{"formula": "Y8Ge3PTe4", "sg": "#166", "xc": "r²SCAN+rVV10", "real part of the dielectric function at 633 nm": 7.5, "imaginary part of the dielectric constant at a wavelength of 633 nm": 11}
{"formula": "CaYPt4Si4", "sg": "#99", "xc": "r2SCAN meta-GGA", "real part of the dielectric function at 633 nm": -6.2, "imaginary part of the dielectric constant at a wavelength of 633 nm": 11}
{"formula": "Sr3Pd2Bi4", "sg": "#12", "xc": "r²SCAN+rVV10", "real part of the dielectric function at 633 nm": 6.7, "imaginary part of the dielectric constant at a wavelength of 633 nm": 20}
{"formula": "SrW4O12", "sg": "Im-3m", "xc": "r²SCAN+U", "real part of the dielectric function at 633 nm": -0.22, "imaginary part of the dielectric constant at a wavelength of 633 nm": 0.28}